DFT results

crystal	space group	system	theory	remark	DOS within ~0.2 eV of E_F [states/eV per atom]
tetragonal Si2W3	P4/mbm, No. 127	-1% biaxial strain parallel to (001)	r2SCAN meta-GGA	doubtful	0.443